DFT results

compound & space group & case & functional & result \\
\hline
NbWTe4 & P-6m2 & +3% uniaxial strain along [1-100] & rev-vdW-DF2 & calculated band gap 0.00 eV \\
PbSnO3 & C2/m & - & GGA-PBE & hole conductivity effective mass (directional harmonic mean) 1.169 mₑ \\